Relaxed structures from a DFT study of an Al vacancy near the interface of Si3N4 on the polar faces of Al0.25Ga0.75N

They can include metastable forms and reference structures, such as a clean host or a free molecule. Learned potentials proposed many of the starting structures, and made any amorphous part.

A periodic cell (Al39Ga110H42N292Si100, net moment 3 μB), relaxed in HSE06:
583
Lattice="11.0371 11.4701 0 -11.9201 11.4701 0 -0.3003 -0.2072 23.7841" pbc="T T T"
H -4.18 10.316 0.018
H 7.277 10.32 0.016
N 0.04 6.634 0.529
N -1.722 12.673 0.474
N 9.757 12.674 0.468
N -0.403 18.102 0.531
N -2.304 4.411 0.674
N -2.747 15.881 0.677
N 0.751 3.526 0.83
N 2.123 8.905 0.843
N -0.915 9.684 0.826
N -7.172 11.079 0.768
N 4.305 11.078 0.77
N -4.927 13.453 0.795
N 6.55 13.453 0.797
N -8.087 14.188 0.826
N 3.39 14.187 0.831
N 0.308 14.994 0.836
N -5.83 16.5 0.759
N 5.649 16.498 0.762
N 1.681 20.371 0.841
N -1.358 21.154 0.822
N -3.172 7.375 0.917
N -6.232 8.042 0.91
N 5.244 8.046 0.912
N -3.617 18.846 0.916
N 3.101 5.813 0.952
N -4.006 10.422 1.005
N 7.467 10.424 1.001
N -10.284 11.889 0.954
N 1.194 11.89 0.957
N 2.659 17.277 0.96
Ga -3.176 13.971 1.243
Ga 8.301 13.972 1.242
Ga -1.337 7.86 1.331
Al -2.227 10.972 1.319
Al 9.248 10.973 1.31
Ga -1.781 19.329 1.328
Al 0.405 1.683 1.351
Ga 2.579 4.101 1.448
Ga -0.526 4.875 1.39
Ga -3.644 5.575 1.44
Al 4.763 6.273 1.45
Ga 1.788 7.055 1.37
Al 0.838 10.193 1.422
Ga -5.379 11.747 1.418
Ga 6.096 11.748 1.423
Ga -8.557 12.367 1.43
Ga 2.921 12.366 1.435
Al -0.037 13.151 1.357
Ga -6.231 14.665 1.39
Ga 5.246 14.663 1.396
Ga -0.969 16.345 1.393
Ga -4.087 17.047 1.439
Ga 1.346 18.521 1.369
Al 0.397 21.662 1.418
Ga -4.49 8.632 1.544
Ga 6.987 8.635 1.544
Ga -7.576 9.329 1.485
Ga 3.9 9.332 1.495
Ga 2.137 15.566 1.456
Al 4.323 17.739 1.452
N -2.687 2.52 3.247
N -2.251 10.941 3.235
N 9.224 10.942 3.224
N 0.357 1.762 3.265
N -0.515 4.852 3.301
N -1.376 7.846 3.291
N 0.861 10.08 3.329
N -0.085 13.231 3.272
N -3.129 13.99 3.252
N -6.255 14.798 3.348
N -0.957 16.321 3.307
N -1.819 19.312 3.287
N 0.419 21.548 3.327
N 2.574 4.063 3.392
N -3.653 5.551 3.364
N -6.652 6.331 3.373
N 4.826 6.334 3.37
N 1.733 7.118 3.366
N -7.578 9.321 3.409
N 3.897 9.326 3.419
N -5.39 11.679 3.365
N 6.085 11.68 3.369
N -8.425 12.429 3.378
N 3.052 12.429 3.381
N 5.219 14.795 3.354
N 2.132 15.527 3.403
N -4.094 17.022 3.364
N 1.29 18.582 3.365
N -4.53 8.616 3.451
N 6.949 8.618 3.451
Ga -1.381 1.246 3.939
Ga -2.274 4.289 3.949
Al 3.04 5.835 3.916
Ga -0.932 9.65 3.929
Ga -10.237 11.925 3.905
Ga 1.245 11.921 3.915
Ga -1.823 12.717 3.94
Ga -4.924 13.487 3.925
Ga 6.558 13.488 3.927
Ga -2.719 15.761 3.949
Al 2.6 17.301 3.917
Ga -1.382 21.121 3.915
Ga 0.804 3.526 3.962
Ga -0.033 6.611 3.989
Ga -3.146 7.343 3.976
Al -6.262 8.08 4.012
Al 5.216 8.083 4.012
Al 2.139 8.858 3.995
Ga -4.024 10.438 3.968
Ga 7.454 10.441 3.968
Ga -7.13 11.141 4.019
Ga 4.345 11.148 4.034
Ga -8.016 14.238 3.97
Ga 3.462 14.228 3.987
Ga 0.36 14.995 3.964
Al -5.832 16.531 3.971
Al 5.648 16.528 3.973
Ga -0.476 18.082 3.991
Ga -3.59 18.816 3.975
Al 1.702 20.323 3.983
N 3 5.852 5.844
N 2.558 17.315 5.847
N -1.384 1.227 5.881
N 0.78 3.555 5.906
N -2.225 4.302 5.898
N -5.371 5.045 5.859
N -0.031 6.567 5.937
N -3.143 7.363 5.912
N -6.285 8.13 5.893
N 5.193 8.135 5.892
N -9.305 8.849 5.881
N 2.164 8.859 5.896
N -0.943 9.656 5.88
N -4.056 10.458 5.921
N 7.421 10.46 5.92
N -10.228 11.936 5.888
N 1.251 11.937 5.889
N -1.825 12.703 5.893
N -4.936 13.432 5.902
N 6.545 13.432 5.898
N -8.024 14.236 5.907
N 3.453 14.224 5.928
N 0.331 15.019 5.919
N -2.669 15.775 5.9
N -5.813 16.519 5.857
N -0.473 18.036 5.944
N -3.585 18.836 5.912
N -1.396 21.124 5.861
N -7.105 11.123 5.968
N 4.367 11.134 5.984
Ga -2.713 2.498 6.515
Ga 2.566 4.058 6.514
Al -0.492 4.806 6.523
Ga -3.602 5.558 6.497
Ga -6.703 6.32 6.513
Ga 4.772 6.327 6.512
Al 1.721 7.101 6.486
Ga -1.365 7.878 6.532
Ga -4.501 8.645 6.503
Ga 6.975 8.651 6.503
Al -7.583 9.365 6.516
Al 3.894 9.37 6.521
Ga -10.649 10.15 6.485
Ga 0.831 10.152 6.545
Ga -2.267 10.921 6.54
Ga 9.212 10.926 6.54
Al -5.374 11.685 6.529
Al 6.105 11.689 6.529
Ga -8.469 12.44 6.502
Ga -3.161 13.973 6.511
Ga -6.256 14.736 6.529
Ga 5.227 14.731 6.531
Ga 2.127 15.524 6.518
Al -0.938 16.277 6.522
Ga -4.047 17.034 6.494
Al 1.283 18.567 6.489
Ga -1.809 19.353 6.533
Ga 0.382 1.747 6.595
Ga 3.01 12.438 6.561
Ga -0.058 13.212 6.555
N -0.494 4.827 8.415
N -3.654 5.559 8.432
N 1.725 7.11 8.377
N -4.532 8.628 8.449
N 6.943 8.634 8.448
N -7.552 9.326 8.418
N 3.921 9.336 8.412
N -5.373 11.684 8.439
N 6.088 11.692 8.434
N -8.221 12.557 8.419
N -0.93 16.266 8.419
N -4.09 17.032 8.43
N 1.292 18.553 8.384
N 0.333 21.388 8.419
N 0.325 1.802 8.489
N -2.749 2.51 8.455
N 2.614 4.03 8.48
N -6.651 6.316 8.476
N 4.826 6.327 8.473
N -1.377 7.927 8.473
N 0.844 10.198 8.519
N -2.264 10.922 8.492
N 9.201 10.923 8.495
N 2.978 12.474 8.524
N -0.028 13.176 8.526
N -3.165 13.978 8.454
N -6.278 14.776 8.492
N 5.18 14.76 8.49
N 2.166 15.476 8.48
N -1.822 19.382 8.478
Ga -2.275 4.311 9.018
Al -5.37 5.033 9.049
Ga -0.042 6.618 9.021
Ga -3.162 7.36 9.015
Al -6.247 8.084 9.033
Al 5.221 8.099 9.027
Ga -2.723 15.786 9.027
Al -5.808 16.523 9.049
Ga -0.482 18.077 9.025
Ga -3.614 18.836 9.015
Ga -1.373 1.253 9.09
Ga 0.836 3.508 9.105
Ga 3.016 5.833 9.086
Ga -9.287 8.824 9.144
Ga 2.153 8.867 9.107
Ga -4.039 10.405 9.083
Ga 7.42 10.42 9.083
Ga -7.145 11.103 9.087
Ga 4.308 11.139 9.062
Ga -1.834 12.712 9.107
Ga -4.941 13.475 9.09
Ga 6.531 13.475 9.089
Al 3.453 14.229 9.101
Al -8.015 14.297 9.126
Ga 0.399 14.989 9.129
Ga 2.587 17.273 9.092
Ga -0.919 9.701 9.19
Al 1.274 11.929 9.165
Ga -1.405 21.18 9.221
N -2.283 4.315 10.948
N -5.35 5.002 10.945
N -0.019 6.655 10.947
N -3.136 7.382 10.925
N -6.271 8.09 10.924
N 5.212 8.093 10.916
N -5.792 16.481 10.942
N -3.579 18.856 10.924
N 2.965 5.851 11.036
N -4.042 10.406 11.044
N 7.432 10.416 11.05
N -7.223 11.053 11.024
N 4.265 11.052 11.004
N -8.018 14.241 11.023
N 3.458 14.237 11.002
N -2.728 15.787 10.951
N 2.526 17.309 11.039
N -0.458 18.113 10.951
N -1.417 1.296 11.053
N 0.821 3.52 11.118
N -9.3 8.807 11.104
N 2.178 8.814 11.076
N 1.244 11.926 11.089
N -1.854 12.768 11.051
N -4.885 13.452 11.062
N 6.591 13.453 11.063
N 0.376 14.97 11.126
N -0.923 9.76 11.212
N -1.359 21.227 11.227
Ga -0.514 4.88 11.514
Ga -0.955 16.335 11.526
Al 0.329 1.753 11.583
Al -2.698 2.583 11.57
Ga -3.615 5.619 11.579
Ga -6.694 6.269 11.562
Ga 4.781 6.281 11.557
Ga -1.382 7.906 11.604
Ga -4.494 8.593 11.57
Ga 6.982 8.602 11.566
Al -7.549 9.261 11.635
Al 3.925 9.271 11.601
Ga -5.436 11.634 11.593
Ga 6.022 11.641 11.593
N -10.219 11.936 11.56
Al -0.09 13.181 11.645
Al -3.134 14.052 11.577
Ga -6.237 14.717 11.643
Ga 5.225 14.701 11.628
Ga -4.06 17.095 11.582
Ga -1.826 19.364 11.605
Al 1.667 7.081 11.674
Ga 3.032 12.438 11.704
Al 1.229 18.528 11.686
Ga 2.593 4.075 11.787
Ga -2.346 11.031 11.761
Ga 9.129 11.034 11.763
Ga -8.378 12.463 11.758
Ga 2.16 15.524 11.784
Ga 0.941 10.122 11.866
Ga -10.551 10.055 11.967
H 0.32 1.482 13.193
H -0.207 12.982 13.223
H 3.268 12.591 13.287
N -2.525 2.939 13.379
N -0.678 5.198 13.448
N -5.82 11.441 13.413
N 5.655 11.492 13.426
H -7.959 12.685 13.364
N -2.984 14.418 13.382
N -3.398 5.76 13.495
N -6.471 6.092 13.459
N 5.005 6.112 13.454
N 1.389 7.159 13.547
N -1.492 7.809 13.496
N -4.504 8.262 13.454
N 6.977 8.281 13.453
N -1.13 16.665 13.454
N -3.845 17.242 13.496
N -1.931 19.281 13.498
N -7.427 8.669 13.575
N 4.053 8.694 13.555
N 0.949 18.602 13.557
N 2.956 4.276 13.659
N -6.334 14.63 13.718
N 5.126 14.605 13.736
N 2.501 15.744 13.662
N 1.567 9.835 13.815
N -2.903 11.475 13.807
N 8.582 11.471 13.812
H -0.01 4.533 13.865
Si -2.318 4.56 13.924
H 4.257 9.627 13.946
N -9.91 9.785 13.865
H 6.095 14.863 13.95
Si -2.774 16.035 13.93
H -0.467 15.998 13.877
Si -3.085 7.401 14.009
Si 5.484 7.62 14.042
H -7.221 9.597 13.977
H -5.368 14.869 13.959
Si -3.529 18.882 14.009
Si -0.217 6.838 14.113
Si -5.989 7.599 14.051
Si -0.664 18.301 14.119
Si -7.361 16.125 14.209
Si 4.101 16.113 14.22
H 0.464 2.64 14.31
Si 2.378 8.35 14.313
H 0.001 14.12 14.306
Si 1.942 19.779 14.343
H -2.161 10.988 14.358
H 9.316 10.976 14.365
Si -6.378 12.792 14.393
Si -4.529 11.193 14.491
Si 6.955 11.194 14.49
Si 5.167 12.821 14.455
Si -3.101 13.197 14.565
Si 8.402 13.196 14.568
N 0.563 3.385 15.006
N 0.105 14.857 15.012
Si 2.182 3.904 15.125
Si -10.576 10.587 15.143
Si 0.892 10.607 15.111
N -4.691 12.857 15.118
N 6.823 12.86 15.149
Si 1.725 15.372 15.129
N -10.392 12.263 15.381
N 1.078 12.278 15.382
N -0.811 10.653 15.532
N -1.243 22.111 15.548
N -2.268 4.309 15.591
N -2.723 15.79 15.597
N -3.018 7.849 15.715
N -8.548 14.204 15.702
N 2.922 14.213 15.71
N -3.46 19.327 15.716
N -1.37 1.834 15.761
N -5.791 7.647 15.761
N 5.683 7.659 15.753
N -4.892 10.176 15.79
N 6.585 10.183 15.79
N -7.274 11.918 15.763
N 4.217 11.947 15.77
N -1.835 13.308 15.765
N -0.389 6.785 15.865
N -7.22 16.302 15.943
N -0.834 18.257 15.871
Si -0.855 3.455 16.022
N -8.672 8.029 16.029
N 2.803 8.05 16.005
Si -1.314 14.927 16.026
N 4.251 16.305 15.951
Si -0.096 0.801 16.142
Si -0.549 12.281 16.134
Si -8.894 12.644 16.147
Si 2.578 12.652 16.145
H -2.435 5.097 16.2
H -2.884 16.581 16.203
N 1.946 5.251 16.252
Si -4.445 8.587 16.292
Si 7.03 8.593 16.292
N 1.496 16.719 16.259
Si -1.674 7.58 16.747
Si 4.367 7.934 16.746
N 1.278 10.025 16.748
Si -7.102 7.923 16.761
N -10.193 10.02 16.777
Si -6.214 10.863 16.774
Si 5.265 10.87 16.778
Si -7.386 14.81 16.835
Si 4.085 14.815 16.845
Si -2.12 19.053 16.753
H -5.527 13.502 16.902
H 5.968 13.529 16.93
Si 0.49 5.75 17.004
Si 0.041 17.217 17.011
Si 3.441 5.394 17.053
Si 2.99 16.864 17.061
Si -0.372 10.202 17.15
Si -0.809 21.668 17.17
Si 2.504 9.165 17.444
N -7.236 9.569 17.386
N 4.237 9.58 17.376
N -0.41 4.212 17.465
Si -8.966 9.153 17.463
N -0.862 15.683 17.468
N -6.237 13.817 17.569
N 5.241 13.832 17.582
H -4.669 6.05 17.697
H -5.112 17.525 17.697
N -1.183 8.914 17.787
N -9.334 12.83 17.788
N 2.146 12.826 17.791
N -1.626 20.382 17.798
N -0.146 0.317 17.867
N -2.078 6.429 17.942
N 4.051 6.705 17.948
N -0.594 11.787 17.859
N -2.522 17.902 17.946
N -4.399 8.767 18.008
N 7.076 8.773 18.006
N -5.079 11.589 18.03
N 6.397 11.595 18.034
N 3.612 18.167 17.962
N 3.498 4.005 18.055
N 3.048 15.476 18.064
H -9.889 12.094 18.195
H 1.583 12.091 18.19
N 0.602 6.747 18.436
N 0.159 18.215 18.444
H -3.181 13.615 18.53
H 8.293 13.617 18.541
Si -3.548 5.994 18.651
Si -4.115 10.36 18.73
Si 7.363 10.364 18.732
Si -3.993 17.466 18.652
Si -9.248 14.204 18.794
Si 2.229 14.199 18.799
Si -1.417 3.892 18.903
Si -1.863 15.361 18.908
N -1.83 2.212 18.977
Si -6.017 12.751 19.004
Si 5.457 12.753 19.012
N -2.275 13.68 18.983
N -3.124 4.431 19.2
Si -0.911 6.515 19.226
N -9.368 8.839 19.196
N 2.107 8.847 19.182
N -3.568 15.903 19.2
Si -1.355 17.984 19.231
Si -1.118 0.688 19.28
Si -1.56 12.156 19.278
N -2.506 10.672 19.354
N 8.972 10.675 19.356
Si -1.374 9.298 19.486
Si -1.818 20.768 19.496
Si -4.98 8.125 19.571
Si 6.497 8.128 19.569
Si 4.27 6.282 19.669
Si 3.83 17.747 19.679
N 1.299 3.033 19.822
Si 1.601 7.267 19.783
N -6.942 11.408 19.809
N 4.535 11.407 19.812
N 0.858 14.5 19.828
Si 1.158 18.732 19.793
N -0.547 4.981 19.929
N -0.991 16.448 19.934
N -8.111 13.768 19.98
N 3.375 13.764 19.979
N -6.5 16.379 20.025
N 4.98 16.376 20.032
N 2.561 5.862 20.121
N -3.982 6.861 20.101
N -6.585 7.926 20.125
N 4.89 7.928 20.118
N 2.119 17.328 20.131
N -4.426 18.334 20.101
N -1.584 7.775 20.168
N -4.842 9.754 20.17
N 6.636 9.755 20.171
N -5.528 13.958 20.217
N 5.955 13.956 20.226
N -2.026 19.243 20.175
Si -4.375 4.057 20.295
Si -4.819 15.527 20.293
N -0.028 9.891 20.435
Si -9.761 10.063 20.428
Si 1.716 10.064 20.423
N -9.783 11.789 20.359
N 1.694 11.79 20.361
N -0.47 21.36 20.442
Si 1.124 4.66 20.465
Si 0.682 16.127 20.47
Si -7.029 14.84 20.608
Si 4.453 14.837 20.614
Si -6.695 9.743 20.652
Si 4.781 9.743 20.652
Si -8.15 12.205 20.652
Si 3.327 12.202 20.656
Si 1.128 1.601 20.903
Si 0.684 13.069 20.908
N -0.49 0.937 20.998
H -0.386 10.703 20.952
N -0.934 12.405 21
H -0.825 22.175 20.954
Si -2.788 7.374 21.319
H 0.149 8.223 21.345
Si -3.233 18.843 21.321
N 0.695 7.363 21.395
N 0.252 18.831 21.403
H -0.294 19.69 21.352
N -8.338 9.891 21.521
N 3.139 9.89 21.518
Si -4.217 10.091 21.767
Si 7.26 10.092 21.768
N -4.133 4.324 22.033
N -3.547 11.745 22.021
N 7.932 11.746 22.019
N -4.576 15.793 22.032
N 0.772 4.83 22.178
N -1.935 6.03 22.21
N -3.28 8.742 22.174
N 8.197 8.742 22.176
N 0.328 16.297 22.183
N -2.38 17.498 22.213
N 5.529 10.149 22.254
N -5.947 10.151 22.253
H -4.352 12.292 22.342
H 7.127 12.294 22.338
N -7.853 12.413 22.329
N 3.623 12.411 22.332
N -7.414 15.115 22.264
N 4.065 15.113 22.269
Si -1.669 1.256 22.377
N 1.666 2.299 22.391
N -1.372 3.035 22.378
H -6.016 6.139 22.392
H 5.456 6.14 22.388
Si -2.11 12.724 22.378
N 1.223 13.767 22.396
N -1.815 14.503 22.384
Si -0.169 6.24 22.49
Si -0.614 17.707 22.494
Si -2.522 4.406 22.686
Si -2.966 15.874 22.688
Si -7.426 10.831 22.803
Si 4.05 10.829 22.805
Si -6.16 16.222 22.788
Si 5.32 16.22 22.792
Si 0.366 3.35 22.891
Si -8.5 13.885 22.89
Si 2.978 13.883 22.896
Si -0.077 14.818 22.897
H 1.892 8.688 23.608
H -1.263 9.461 23.588
H 1.448 20.152 23.605
H -1.704 20.928 23.584
H -3.526 7.331 23.692
H -6.499 7.883 23.675
H 4.975 7.892 23.678
H -3.973 18.803 23.692
